| Crystal | Symmetry | System | Functional | Result |
|---|---|---|---|---|
| hexagonal intermetallic Sc2Co3In | P63/mmc, #194 | - | r2SCAN meta-GGA | average volume per atom 15.9 Å^3/atom |
| chalcopyrite magnesium silicon arsenide | I-42d, #122 | -4.5% biaxial strain in the (100) plane | r2SCAN meta-GGA | median optical transition energy 4.633 eV; energy relative to the unstrained structure 32.08 meV atom⁻¹; mean in-plane stress (negative in compression) -5.104 GPa |